* nickel molybdenum chloride (NiMoCl6) (R-3, no. 148): r2SCAN (remark: doubtful: the gap is so narrow that the bands may be crossed or inverted) theoretical band gap 0.10 eV
* AsNi2GaO6 (R3, no. 146): HSE06 theoretical smallest direct gap 3.141 eV, hole mass (harmonic mean over directions) 3.031 m_e, largest spin moment on one atom 1.725 μB
* barium cobalt platinum nitride (Ba2CoPtN) (P4/mmm, no. 123), at the lattice parameters of Ca2CoPtN: r2SCAN theoretical band gap 0.00 eV
* Ag-Cu compound AgCu8 (C2/m, no. 12): OFR2 (remark: doubtful) density of states within about 0.2 eV of the Fermi level 0.314 states/eV per atom